Computed values

TiN(100) (clean surface), bis(ethylcyclopentadienyl)ruthenium adsorbed on a full inhibitor layer of butylamine (bound by BuNH2 → C4H10N* + ½ H2; 5.6 per nm²), less one molecule per cell,, lateral cell area: 1.78 nm² by r²SCAN+rVV10 (remark: not checked against measurements) => molecular ΔE_ads (negative for binding) -0.90 eV
amorphous Al2O3 with 7.2 OH per 100 Å² of surface, (3-aminopropyl)triethoxysilane adsorbed, lateral cell area: 1.11 nm² by r²SCAN+rVV10 (remark: not checked against measurements; crowded by its periodic images; one patch of a glass that a learned potential made; the slab has a lower form) => molecular ΔE_ads (negative for binding) -2.31 eV
bare (111) face of copper, RuO4 adsorbed on a full inhibitor layer of benzotriazole (bound by benzotriazole → C6H4N3* + ½ H2; 4.7 per nm²), less one molecule per cell,, lateral cell area: 1.48 nm² by optB88-vdW//r²SCAN+rVV10 (remark: not checked against measurements; it binds more strongly between the inhibitors; the adsorbed precursor is ionized, so this holds only at about one per cell) => molecular ΔE_ads (negative for binding) -0.67 eV
bare (0001) face of cobalt, aniline adsorbed, lateral cell area: 0.84 nm² by RPBE//r²SCAN+rVV10 (remark: not checked against measurements) => molecular ΔE_ads (negative for binding) 0.24 eV